r²SCAN+rVV10 gives F2 on clean Mo(110) (coverage 0.89 per nm², reacted: split into 2 × F (on Mo), 1 F-F bond opened) a net Bader charge on the adsorbate's original atoms of -1.48 e and a ΔΦ of 0.02 eV.